Simulation summary

The reaction P(SiH3)3(g) + Cl* → P(SiH3)2* + SiH3Cl(g) (exchange with a surface group; the two bonds swap partners) at a surface Ge atom on chlorine-terminated Ge(001)-2×1 surface (cell cross-section 2.56 nm² parallel to the surface) was studied in r2SCAN+rVV10, where its new P-Ge bond length in the product equals 2.29 Å.
Within r2SCAN with HSE06 band edges + a hydrogenic model with r2SCAN's band mass, Re substituting for In in indium nitride InN (growth conditions Δμ_Re = -0.07 eV and Δμ_In = 0 eV, measured from the elemental solids or gases) (remark: an unsure finite-size correction; not checked against measurements) is found to have a defect formation energy at the valence band maximum (q = +3) of -2.59 eV, a defect formation energy at the valence band maximum (q = +2) of -1.96 eV, a defect formation energy at the valence band maximum (q = +1) of -1.30 eV and a defect formation energy at the valence band maximum (q = 0) of -0.63 eV.
Within r2SCAN-D4//ωB97X-D3(BJ), the ligand-exchange pathway from ZrHF3 + SiH4 to ZrH2F2 + SiH3F in the gas phase (remark: not checked against measurements; the saddle lies below the separated products) is found to have an enthalpy of activation at 298 K (singlet pathway, from separated reactants) of 89.2 kJ mol⁻¹.
Within r2SCAN ΔSCF on r2SCAN+rVV10 geometries, a Mo atom (in ClMoO2; bonded to 2 O and Cl, and to Ag of the surface) of the adsorbed product of the step MoO2Cl2 → MoO2Cl* + Cl* on clean Ag(111) (adsorbate coverage of 0.87 per nm²) (remark: its lab check passed, but had no case like this; its calibration, in a metal, may not carry over; the product may have lower forms; less sure for a transition metal in a compound) is found to have a BE(Mo 3d5/2) relative to the Fermi edge with single-line experimental calibration of 229.67 eV.